{"formula": "a-SiO2 surface at a coverage of 4.1 OH/nm²", "case": "band of the Hf-N stretch of N bonded to two C and Hf (mixed with the rock of CH3 bonded to N; the higher in wavenumber of 2 such; one mode per cell) at the reacting site before the step O-H* + O-Hf(C5H5)(NMe2)2* → (O)2Hf(C5H5)(NMe2)* + HNMe2 (earlier: HfCp(NMe2)3 binds at O-H and loses NMe2 as HNMe2), 1.5 nm² per periodic cell", "xc": "rev-vdW-DF2", "remark": "not checked against measurements; one small patch, and a learned potential made the glass", "absolute IR intensity A per cell (E-field perpendicular to the surface) [km/mol]": 0.6}
{"formula": "otherwise hydrogen-terminated Si(110) surface", "case": "band of the scissor of NH2 bonded to Si (one mode per cell) at the reacting site after the step NH3(g) → NH2* + H* (at two bonded surface atoms (bare Si and bare Si)), 1.3 nm² per periodic cell", "xc": "rev-vdW-DF2", "remark": "not checked against measurements; the product may have lower forms", "absolute IR intensity A per cell (E-field perpendicular to the surface) [km/mol]": 5.3}